Q: What does r²SCAN give for a Ga atom (bonded to 4 O; 3.68 Å from the defect) at an O vacancy (charge +2; the missing O was bonded to 2 In and 1 Ga; nearest metals In at 2.3 Å, Ga at 2.9 Å, In at 3.0 Å, Ga at 3.7 Å and Ga at 3.8 Å) in amorphous InGaZnO4 (remark: not checked against measurements; a learned potential made the glass; without the cell's charged background, about 0.2 eV higher per unit of positive charge; with the core hole its sign may differ)?
A: The initial-state Ga 1s binding energy relative to the average for gallium in the defect-free film is 0.13 eV and the initial-state contribution to the Ga 1s binding energy shift, referenced to the same atom with no defect present is 0.05 eV.